Calculated properties

## AlSbTeZn (No. 160)
a learned potential, at 300 K with vibrations, on a structure that the potential relaxed and DFT didn't results
volume at 300 K with vibrations by a learned potential: 28.62 Å³ per atom

## AsCuGa₂S₂ (No. 119)
a learned potential, at 300 K with vibrations, on a structure that the potential relaxed and DFT didn't results
volume at 300 K with vibrations by a learned potential: 20.06 Å³ per atom